Simulation summary

At the DFT-r2SCAN level, S at the Σ3 (112)[1-10] symmetric tilt grain boundary (coherent twin) in bcc Mo (substituted for Mo, areal solute concentration 2.74 atoms/nm²) shows a nearest-neighbour S–Mo spacing (minimum) of 2.47 Å, a QTAIM (Bader) atomic charge of the S solute of -1.10 e and an expansion normal to the boundary relative to the clean boundary of -0.09 Å.